Calculated properties

Q: What does DFT (r2SCAN) give for Co4HfMn3 in P4/mmm, No. 123?
A: The largest atomic moment is 3.26 μB, the magnetisation is 1.56 T, the size of the spin polarisation at Fermi level is 66 % and the lead of parallel spins over the best other order is 83 meV per magnetic atom.

Task: estimate the DFT (r2SCAN) result for CoS4Zn3 in P-43m, No. 215.
Answer: largest atomic moment 2.37 μB, magnetisation 0.00 T and lead of parallel spins over the best other order -19 meV per magnetic atom

Task: estimate the r2SCAN+U result for MnO3Zn2 in Cc, No. 9.
Answer: largest atomic moment 4.04 μB, magnetisation 0.00 T and lead of parallel spins over the best other order -36 meV per magnetic atom

Q: What does DFT (r2SCAN) give for Ge2Li3Mn3 in P-4m2, No. 115?
A: The largest atomic moment is 3.90 μB, the magnetisation is 0.00 T, the size of the spin polarisation at Fermi level is 0.00 % and the lead of parallel spins over the best other order is -124 meV per magnetic atom.

Q: What does DFT (r2SCAN) give for Fe2SiV in Fm-3m, No. 225?
A: The largest atomic moment is 1.45 μB, the magnetisation is 0.00 T and the size of the spin polarisation at Fermi level is 0.00 %.

Task: estimate the DFT (r2SCAN) result for MgN4Sc3 in Pm-3m, No. 221.
Answer: largest atomic moment 0.20 μB, magnetisation 0.08 T, size of the spin polarisation at Fermi level 64 % and lead of parallel spins over the best other order 6 meV per magnetic atom

Q: What does r2SCAN+U give for Bi3Cr3Fe2O16Pb4 in Cm, No. 8?
A: The largest atomic moment is 3.75 μB, the magnetisation is 0.00 T and the lead of parallel spins over the best other order is -40 meV per magnetic atom.

Task: estimate the DFT (r2SCAN) result for Rh2Zn in Immm, No. 71.
Answer: largest atomic moment 0.43 μB, magnetisation 0.23 T, size of the spin polarisation at Fermi level 27 % and lead of parallel spins over the best other order 12 meV per magnetic atom

Task: estimate the hybrid DFT (HSE06) result for CuS6Ti3 in R-3, No. 148.
Answer: largest atomic moment 0.13 μB and magnetisation 0.03 T

Task: estimate the r2SCANh result for GaLaO9Sr2V2 in C2, No. 5 (remark: the magnetic order is undecided).
Answer: largest atomic moment 0.76 μB, magnetisation 0.14 T and lead of parallel spins over the best other order 0.0 meV per magnetic atom

Q: What does r2SCAN+U give for O9P2SiV in P4/ncc, No. 130 (remark: the magnetic order is undecided)?
A: The largest atomic moment is 0.73 μB, the magnetisation is 0.00 T and the lead of parallel spins over the best other order is 0.0 meV per magnetic atom.

Task: estimate the r2SCAN+U result for Fe2MnO5 in Cmcm, No. 63.
Answer: largest atomic moment 3.87 μB, magnetisation 0.00 T and lead of parallel spins over the best other order -80 meV per magnetic atom

Q: What does DFT (r2SCAN) give for AlFe4Ge in C2/m, No. 12?
A: The largest atomic moment is 2.62 μB, the magnetisation is 1.57 T, the size of the spin polarisation at Fermi level is 30 % and the lead of parallel spins over the best other order is 88 meV per magnetic atom.

Q: What does DFT (r2SCAN) give for NpO3 (neptunium(VI) oxide) in R-3c, No. 167?
A: The largest atomic moment is 1.07 μB, the magnetisation is 0.00 T and the lead of parallel spins over the best other order is -33 meV per magnetic atom.

Task: estimate the DFT (r2SCAN) result for La2Lu5Pd4 in I4/mmm, No. 139 (remark: the magnetic order is undecided).
Answer: largest atomic moment 0.10 μB, magnetisation 0.03 T, size of the spin polarisation at Fermi level 5 % and lead of parallel spins over the best other order 2 meV per magnetic atom

Q: What does r2SCAN+U give for Li3Ni3O7Ta in R3, No. 146?
A: The largest atomic moment is 1.66 μB, the magnetisation is 0.00 T and the lead of parallel spins over the best other order is -34 meV per magnetic atom.